Computed values

Task: estimate the r2SCAN meta-GGA result for a 2D slab of Hf1 S1 Se1 (remark: doubtful).
Answer: ionization potential 5.96 eV